{"compound": "Na2O", "space_group": "Fm-3m", "method": "DD-r²SCANH", "smallest vertical gap relative to the band gap E_g, both from DD-r2SCANH [eV]": 0.00}
{"compound": "Si₃O₄BrCl₃", "space_group": "C2", "method": "DD-r²SCANH with spin-orbit coupling", "smallest vertical gap relative to the band gap E_g, both from DD-r2SCANH [eV]": 0.03}
{"compound": "Hg₄SeF₆", "space_group": "Fd3̄m", "method": "DD-r²SCANH with spin-orbit coupling", "smallest vertical gap relative to the band gap E_g, both from DD-r2SCANH [eV]": 0.00}
{"compound": "YInO3", "space_group": "Pnma", "method": "DD-r²SCANH with spin-orbit coupling", "smallest vertical gap relative to the band gap E_g, both from DD-r2SCANH [eV]": 0.00}
{"compound": "Ba₂HfO₄", "space_group": "I4/mmm", "method": "DD-r²SCANH with spin-orbit coupling", "smallest vertical gap relative to the band gap E_g, both from DD-r2SCANH [eV]": 0.14}
{"compound": "ThZrO₄", "space_group": "P2/c", "method": "DD-r²SCANH with spin-orbit coupling", "smallest vertical gap relative to the band gap E_g, both from DD-r2SCANH [eV]": 0.09}
{"compound": "Cu₃PSeS₃", "space_group": "Pmn2₁", "method": "DD-r²SCANH with spin-orbit coupling", "smallest vertical gap relative to the band gap E_g, both from DD-r2SCANH [eV]": 0.08}
{"compound": "B4O5F2", "space_group": "Cmc21", "method": "DD-r²SCANH", "smallest vertical gap relative to the band gap E_g, both from DD-r2SCANH [eV]": 0.22}